## Zr2AuGe2(100) slab (P4/mbm), 6.8 Å thick film
HSE06 hybrid DFT results
D(E) averaged from about 0.2 eV below to about 0.2 eV above EF: 0.618 states/eV per atom

## tungsten trioxide (P-42_1m), substitutional palladium on the tungsten site, on 1 of 8 sublattice sites
r2SCAN meta-GGA results
lattice parameter along the a axis: 7.532 Å
unit cell dimension c: 3.928 Å
average distance from the dopant site to its 6 nearest neighbors: 1.928 Å
atomic volume change ΔΩ/Ω0: -0.118 %

## GaAl4PAs4(010) slab (Cm), 4.0 Å thick film
DFT-LDA results
remark: doubtful: it includes the strain energy of another functional's geometry
surface formation energy: 0.76 J m⁻²

## Sb12P2Se14Te7 (P1), middle pair
rVV10 results
theoretical width of the largest electronic gap close to EF: 0.254 eV
theoretical energy of the lowest unoccupied state relative to the highest occupied state: 0.254 eV

## AuBi2As (R3m)
HSE06 hybrid DFT results
ΔHf: 0.11 eV per atom

## MgCd2Se2Te(11-20) slab (P3m1), 6.6 Å thick film
rMS-RPBEl results
remark: doubtful: it includes the strain energy of another functional's geometry
surface formation energy: 0.24 J m⁻²

## Ti4ZnInN2 (P-6m2), neutral native titanium interstitial, supercell size: 32 atoms, reference: pure elements
DFT (PBEsol) results
formation energy E_f: 0.82 eV

## Ti3Se (I-4), (100) surface, 10.1 Å film
HSE06 hybrid DFT results
D(E) averaged from about 0.2 eV below to about 0.2 eV above EF: 0.615 states/eV per atom